First-principles data

When a sheet of ZrSnS4 in P2/m (2 layers) is calculated with PBE+D3(BJ), the ionization potential is 6.54 eV.
We ran DFT (PBEsol) on a film, in (110) orientation, of InAs (indium arsenide) (ca. 9 Å thick, outermost arsenic exchanged for phosphorus) and found that its ionization potential is 5.12 eV.
When CdHgTe2 (11-20) in R3m, #160 (6.9 Å slab) is calculated with HSE06 hybrid DFT, the ionization potential is 5.49 eV.
When the (110) surface of ZnO in F-43m (11.5 Å film) is calculated with PBE+D4, the ionization potential is 6.01 eV. As measured, ZnO (P63mc) has an ionisation energy of 7.82 eV (photoemission threshold).
When a free-standing 2D crystal of BiSbSeTe2 in R3m, #160 (1 ML) is calculated with revPBE+D3(BJ) (remark: doubtful), the ionization potential is 4.98 eV.
We ran DFT-LDA on a film, in (100) orientation, of HfO2 (hafnium oxide) (ca. 9 Å thick, outermost hafnium exchanged for tin) and found that its ionization potential is 5.73 eV.
When a sheet of In2SeS in P3m1 (4 layers) is calculated with PBE+D3(BJ) (remark: doubtful), the ionization potential is 5.89 eV.
When In3GaP4 (010) in Cm, #8 (10.2 Å slab) is calculated with r2SCAN meta-GGA, the ionization potential is 5.52 eV.
When the (11-20) surface of CuPt-ordered InGaSb2 in R3m (4.5 Å film) is calculated with r2SCAN+D4, the ionization potential is 5.02 eV.
When In3PAs2 (11-20) in P3m1, #156 (4.3 Å slab) is calculated with DFT-LDA, the ionization potential is 5.38 eV.
We ran optB88-vdW on a free-standing 2D crystal of Sc2SeTe2 in R-3m, #166 (2 ML) and found that its ionization potential is 5.24 eV.
We ran vdW-DF-cx on a film, in (10-11) orientation, of CaZn2Sb2 (ca. 14 Å thick, outermost zinc exchanged for tin) and found that its ionization potential is 3.61 eV.
We ran DFT (PBE) on InGa2As3 (010) in Imm2, #44 (12.5 Å slab) and found that its ionization potential is 4.91 eV.
We ran MS2 on TaVO5 (001) in P2_1/m, #11 (12.4 Å slab) and found that its ionization potential is 5.99 eV.
We ran DFT (PBE) on GaAl2Sb3 (11-20) in P3m1, #156 (4.4 Å slab) and found that its ionization potential is 5.04 eV.
When the (010) facet of ZnGeN2 (zinc germanium nitride) in P2_1/c, #14 (6.4 Å slab) is calculated with DFT (PBEsol), the ionization potential is 5.83 eV.
We ran DFT (PBE) on SnGe (0001) in R-3m, #166 (H-passivated thin film, t = 7.2 Å) and found that its ionization potential is 4.66 eV.
We ran DFT (PBEsol) on the (11-20) surface of Zn2SeTe in R3m (6.2 Å film) and found that its ionization potential is 5.41 eV.
When Be3ZnO4 (110) in Amm2, #38 (3.9 Å slab) is calculated with DFT (PBEsol), the ionization potential is 6.57 eV.
We ran DFT (PBEsol) on a free-standing 2D crystal of Hf2TiS6 in C2/m, #12 (1 ML) and found that its ionization potential is 6.29 eV.
When a free-standing 2D crystal of α-tin monoxide (2 ML) is calculated with DFT-LDA, the ionization potential is 4.55 eV. In the lab, SnO (P4/nmm) shows an ionisation energy of 4.65 eV (film, p-type, measured in air, photoelectron spectroscopy in air).
When YNaOS (11-20) in P3m1, #156 (8.5 Å slab) is calculated with DFT (PBE), the ionization potential is 4.80 eV.
When a free-standing 2D crystal of Nb4SiTe4 in Pbam, #55 (1 ML) is calculated with PBE+D3(BJ), the ionization potential is 4.78 eV.
When zinc-blende SiGe (110) in F-43m, #216 (H-passivated thin film, t = 15.7 Å) is calculated with HSE06@PBE, the ionization potential is 4.74 eV.